crystal	symmetry	case	method	remark	compression modulus [GPa]	expt.
rhombohedral CrAuO2	R-3m, #166	pressurized to 10 GPa	DFT (PBEsol)	-	232	-
trigonal GeSi4C5	P3m1, #156	-	MACE-MPA-0 (machine-learned potential)	-	206	-
trigonal Cd5MgS5Se	P31m, #157	-	PET-OMat-S (machine-learned potential)	-	52	-
monoclinic Nb6AsP5	Cm, #8	-	PET-MAD-S 1.6 (machine-learned potential)	-	167	-
cubic InAlO3	Pm-3m, #221	-	DFT (PBEsol)	-	195	-
rhombohedral SiGe	R-3m, #166	-	MACE-MPA-0 (machine-learned potential)	-	78	-
tetragonal SnGeSi6	P-42m, #111	-	DFT (PBE)	-	75	-
rhombohedral NaLaTe2	R-3m, #166	-	MACE-MPA-0+D3(BJ) (machine-learned potential)	-	28	-
Mn3Fe3Sn2	P4mm	-	PET-OMat-S (machine-learned potential)	-	65	-
CoCuAl	P3m1	-	EAM (force field)	doubtful: it relaxed to a cell whose proportions differ from the given one's by over 8%	83	-
Ge7C	P-43m	-	PET-MAD-S 1.6 (machine-learned potential)	-	81	-
trigonal RuRhAl	P3m1, #156	-	MACE-MPA-0 (machine-learned potential)	-	232	-
cubic SrSi2	P4132, #213	-	DFT (PBEsol)	-	62	bulk modulus = 50.3 GPa (SrSi2 type)
Co	Fm-3m	-	DFT (LDA)	-	283	bulk modulus = 187 GPa (fcc)
L12 Pt3Fe	Pm-3m, #221	-	DFT (PBEsol)	not the ground state; doubtful	256	-
cubic PbSe	Fm-3m, #225	lattice parameters set to SnSe values	DFT (r2SCAN)	-	72	unstrained PbSe (cubic, Fm-3m): bulk modulus = 54 GPa (from single-crystal elastic constants)